Calculated properties

With r²SCAN+rVV10, we obtain for monoclinic C8H6Br2Cl2CuN4 in #14 a 1s orbital population per H atom (occupied states) of 0.6, an occupied H 1s band centre relative to the VBM of -6.60 eV, a 4p orbital population per Br atom (occupied states) of 5.6, an occupied Br 4p band centre relative to the VBM of -1.51 eV, a 3p orbital population per Cl atom (occupied states) of 5.0 and an occupied Cl 3p band centre relative to the VBM of -3.81 eV. Calculations on 2H β-GaSe with r²SCAN+rVV10 yield a 4s orbital population per Ga atom (occupied states) of 1.1, an occupied Ga 4s band centre relative to the VBM of -6.87 eV, a 4p orbital population per Ga atom (occupied states) of 1.8, a 4p orbital population per Se atom (occupied states) of 4.4 and an occupied Se 4p band centre relative to the VBM of -3.28 eV. With r2SCAN meta-GGA, we obtain for orthorhombic Mg2 N3 Pu1 in #62 a 6d orbital population per Pu atom (occupied states) of 1.9, an occupied Pu 6d band centre relative to the VBM of -3.95 eV, a 5f orbital population per Pu atom (occupied states) of 5.1, an occupied Pu 5f band centre relative to the VBM of -1.34 eV, a 2p orbital population per N atom (occupied states) of 4.2 and an occupied N 2p band centre relative to the VBM of -2.92 eV. Calculations on monoclinic CmTaO4 in #13 with r2SCAN meta-GGA yield a Cm 6d orbital occupancy per atom of 1.1, an occupied Cm 6d band center relative to the VBM of -3.55 eV, a Cm 5f orbital occupancy per atom of 7.1, an occupied Cm 5f band center relative to the VBM of -0.61 eV, a 5d orbital population per Ta atom (occupied states) of 2.3 and an occupied Ta 5d band centre relative to the VBM of -4.20 eV. Calculations on orthorhombic Ca3 In3 Ir2 in #62 with r2SCAN meta-GGA yield a 5d orbital population per Ir atom (occupied states) of 8.4, a barycentre of the filled part of the Ir 5d band referenced to the Fermi energy of -2.18 eV, a 5s orbital population per In atom (occupied states) of 1.4, a barycentre of the filled part of the In 5s band referenced to the Fermi energy of -5.75 eV, a 5p orbital population per In atom (occupied states) of 2.5 and a barycentre of the filled part of the In 5p band referenced to the Fermi energy of -2.43 eV. Calculations on monoclinic Cs2 Hg3 I8 in #8 with r²SCAN+rVV10 yield a 5p orbital population per Cs atom (occupied states) of 6.0, an occupied Cs 5p band centre relative to the VBM of -7.37 eV, a 5d orbital population per Hg atom (occupied states) of 10, an occupied Hg 5d band centre relative to the VBM of -6.12 eV, a 5p orbital population per I atom (occupied states) of 5.5 and an occupied I 5p band centre relative to the VBM of -1.28 eV. Calculations on Mo3O4(PO4)3 in P-1 with r²SCAN+U yield a 4d orbital population per Mo atom (occupied states) of 3.4, an occupied Mo 4d band centre relative to the VBM of -5.50 eV, a 3p orbital population per P atom (occupied states) of 1.0, an occupied P 3p band centre relative to the VBM of -6.65 eV, a 2p orbital population per O atom (occupied states) of 4.8 and an occupied O 2p band centre relative to the VBM of -4.26 eV. With r2SCAN meta-GGA, we obtain for monoclinic Co2 Fe13 in #12 a 3d orbital population per Fe atom (occupied states) of 6.8, a barycentre of the filled part of the Fe 3d band referenced to the Fermi energy of -2.38 eV, a 3d orbital population per Co atom (occupied states) of 7.8 and a barycentre of the filled part of the Co 3d band referenced to the Fermi energy of -2.53 eV. With r²SCAN+rVV10, we obtain for hexagonal Au1 K4 P2 Rb1 in #194 a 4p orbital population per Rb atom (occupied states) of 6.0, an occupied Rb 4p band centre relative to the VBM of -12.53 eV, a 3p orbital population per K atom (occupied states) of 6.0, an occupied K 3p band centre relative to the VBM of -14.93 eV, a 5d orbital population per Au atom (occupied states) of 9.7 and an occupied Au 5d band centre relative to the VBM of -4.08 eV. Calculations on ε-NbN in #194 with r2SCAN meta-GGA yield a 4d orbital population per Nb atom (occupied states) of 3.5, a barycentre of the filled part of the Nb 4d band referenced to the Fermi energy of -3.82 eV, a 2p orbital population per N atom (occupied states) of 4.1 and a barycentre of the filled part of the N 2p band referenced to the Fermi energy of -5.48 eV. With r²SCAN+rVV10, we obtain for monoclinic C8H14INO2Si in #4 a 2p orbital population per C atom (occupied states) of 2.9, an occupied C 2p band centre relative to the VBM of -5.29 eV, a 2p orbital population per O atom (occupied states) of 4.5, an occupied O 2p band centre relative to the VBM of -5.00 eV, a 5p orbital population per I atom (occupied states) of 5.7 and an occupied I 5p band centre relative to the VBM of -0.18 eV. With r2SCAN meta-GGA, we obtain for Ba2Pd6SnGe in C2/m a 5p orbital population per Sn atom (occupied states) of 3.0, a barycentre of the filled part of the Sn 5p band referenced to the Fermi energy of -2.86 eV, a 4s orbital population per Ge atom (occupied states) of 1.4, a barycentre of the filled part of the Ge 4s band referenced to the Fermi energy of -9.24 eV, a 4p orbital population per Ge atom (occupied states) of 3.0 and a barycentre of the filled part of the Ge 4p band referenced to the Fermi energy of -3.21 eV. Calculations on Bi2MnSe4 in C2/m with r²SCAN+rVV10 yield a 6s orbital population per Bi atom (occupied states) of 2.0, an occupied Bi 6s band centre relative to the VBM of -10.37 eV, a 6p orbital population per Bi atom (occupied states) of 2.3, a 3d orbital population per Mn atom (occupied states) of 5.3, an occupied Mn 3d band centre relative to the VBM of -3.08 eV and a 4p orbital population per Se atom (occupied states) of 4.7. With r²SCAN+rVV10, we obtain for trigonal Ac2 Cl2 Sn1 in #164 a 5p orbital population per Sn atom (occupied states) of 3.2, an occupied Sn 5p band centre relative to the VBM of -0.70 eV, a 3p orbital population per Cl atom (occupied states) of 5.3 and an occupied Cl 3p band centre relative to the VBM of -5.33 eV. With r2SCAN meta-GGA, we obtain for monoclinic Ga11 La6 O28 Ta1 in #5 a 5d orbital population per La atom (occupied states) of 1.1, an occupied La 5d band centre relative to the VBM of -2.26 eV, a 4f orbital population per La atom (occupied states) of 0.2, an occupied La 4f band centre relative to the VBM of -1.45 eV, a 4s orbital population per Ga atom (occupied states) of 0.5 and an occupied Ga 4s band centre relative to the VBM of -5.08 eV. Calculations on tetragonal Cu4 Mg1 Ni1 Zn2 in #123 with r2SCAN meta-GGA yield a 3d orbital population per Ni atom (occupied states) of 9.0, a barycentre of the filled part of the Ni 3d band referenced to the Fermi energy of -1.52 eV, a 3d orbital population per Cu atom (occupied states) of 9.8, a barycentre of the filled part of the Cu 3d band referenced to the Fermi energy of -3.32 eV, a 3d orbital population per Zn atom (occupied states) of 10 and a barycentre of the filled part of the Zn 3d band referenced to the Fermi energy of -7.70 eV. Calculations on β-RbSmMo2O8 with r2SCAN meta-GGA yield a 2p orbital population per O atom (occupied states) of 4.8 and an occupied O 2p band centre relative to the VBM of -1.92 eV. Calculations on tetragonal Ga1 Ge1 Pt2 Sr1 in #129 with r2SCAN meta-GGA yield a 5d orbital population per Pt atom (occupied states) of 9.1, a barycentre of the filled part of the Pt 5d band referenced to the Fermi energy of -3.63 eV, a 4s orbital population per Ga atom (occupied states) of 1.4, a barycentre of the filled part of the Ga 4s band referenced to the Fermi energy of -6.84 eV, a 4p orbital population per Ga atom (occupied states) of 2.3 and a barycentre of the filled part of the Ga 4p band referenced to the Fermi energy of -3.39 eV. Calculations on Ta4RhC2 in Cmcm with r2SCAN meta-GGA yield a 5d orbital population per Ta atom (occupied states) of 3.8, a barycentre of the filled part of the Ta 5d band referenced to the Fermi energy of -3.48 eV, a 4d orbital population per Rh atom (occupied states) of 8.2, a barycentre of the filled part of the Rh 4d band referenced to the Fermi energy of -3.53 eV, a 2p orbital population per C atom (occupied states) of 3.3 and a barycentre of the filled part of the C 2p band referenced to the Fermi energy of -4.85 eV. Calculations on tetragonal Cs2 F5 K1 O1 Ru1 in #107 with r2SCAN meta-GGA yield a 2p orbital population per O atom (occupied states) of 4.8, an occupied O 2p band centre relative to the VBM of -3.26 eV, a 2p orbital population per F atom (occupied states) of 5.7 and an occupied F 2p band centre relative to the VBM of -4.66 eV. Calculations on triclinic Ba1 H6 N2 Se2 in #2 with r²SCAN+rVV10 yield a 4p orbital population per Se atom (occupied states) of 4.7 and an occupied Se 4p band centre relative to the VBM of -1.94 eV. Calculations on Ag6Se2S in P42/mnm with r2SCAN meta-GGA yield a 4d orbital population per Ag atom (occupied states) of 9.8, an occupied Ag 4d band centre relative to the VBM of -4.02 eV, a 4p orbital population per Se atom (occupied states) of 4.8, an occupied Se 4p band centre relative to the VBM of -2.68 eV, a 3p orbital population per S atom (occupied states) of 4.9 and an occupied S 3p band centre relative to the VBM of -4.05 eV. Calculations on monoclinic Cs2 F4 O2 Pu1 in #12 with r²SCAN+U yield a 5p orbital population per Cs atom (occupied states) of 5.9, an occupied Cs 5p band centre relative to the VBM of -5.56 eV, a 6d orbital population per Pu atom (occupied states) of 1.5, an occupied Pu 6d band centre relative to the VBM of -3.29 eV, a 5f orbital population per Pu atom (occupied states) of 4.7 and an occupied Pu 5f band centre relative to the VBM of -1.57 eV. With r2SCAN meta-GGA, we obtain for tetragonal La3 Sc1 in #139 a 5d orbital population per La atom (occupied states) of 2.5, a barycentre of the filled part of the La 5d band referenced to the Fermi energy of -0.89 eV, a 4f orbital population per La atom (occupied states) of 0.1, a barycentre of the filled part of the La 4f band referenced to the Fermi energy of -0.51 eV, a 3d orbital population per Sc atom (occupied states) of 1.5 and a barycentre of the filled part of the Sc 3d band referenced to the Fermi energy of -0.68 eV.